Computed values

Al2Ga2La3Cl in Cm / RPBE / density of states within about 0.4 eV of the Fermi level: 0.421 states/eV per atom
GaInK2Cl6 in Fm-3m / PBE+D4 (remark: doubtful: it includes the strain energy of another functional's geometry) / formation energy: -1.51 eV per atom
Al2TiHf3C2 in P-3m1, +0.75% biaxial strain in the (0001) plane / r2SCAN / lattice constant a: 3.239 Å / lattice constant c: 28.26 Å / density: 8.551 g/cm³ / mean distance to the nearest neighbour: 2.406 Å / shortest distance from Ti to its first shell of neighbours: 2.167 Å / longest distance from Ti to its first shell of neighbours: 2.167 Å
HfMg2GeO6 in R3, +1.5% biaxial strain in the (0001) plane / PET-OMat-S+D3(BJ) (machine-learned potential) / energy relative to the unstrained cell: 6.024 meV/atom / mean in-plane stress, positive in tension: 5.809 GPa
TaAs in I4_1md, +1% biaxial strain in the (001) plane / PBE / volume: 17.8 Å³ per atom
FeLiNO4 in Pnma / MACE-MPA-0 (machine-learned potential) (remark: not the ground state; without LO-TO splitting) / highest zone-center phonon frequency: 945 cm⁻¹
AlSbO3 in Pm-3m / MACE-MPA-0 (machine-learned potential) / longitudinal speed of sound in a polycrystal: 7.204 km/s / transverse speed of sound in a polycrystal: 3.914 km/s / elastic Debye temperature: 586.0 K
GaInPAs in R3m, +0.5% biaxial strain in the (0001) plane / PBEsol / lattice constant a: 4.090 Å / lattice constant c: 20.07 Å / density: 4.977 g/cm³ / mean distance to the nearest neighbour: 2.472 Å / shortest distance from In to its first shell of neighbours: 2.544 Å / longest distance from In to its first shell of neighbours: 2.569 Å
AlInSc2N4 in Pmmm, +1.5% biaxial strain in the (001) plane, other dimensions held / PBE / mean electron effective mass: 0.20 electron masses
Sn2Zn3Pt3 in Pmm2 / r2SCAN / volume: 16.7 Å³ per atom
Zr2Si in I4/mcm, +1.5% biaxial strain in the (001) plane / PBEsol / strain normal to the (001) plane: -0.930 %
In2AlScO6 in R3, -1.5% uniaxial strain along [0001] / PBEsol / lattice constant a: 5.294 Å / lattice constant c: 13.78 Å / density: 5.924 g/cm³ / mean distance to the nearest neighbour: 1.981 Å / shortest distance from Sc to its first shell of neighbours: 2.042 Å / longest distance from Sc to its first shell of neighbours: 2.185 Å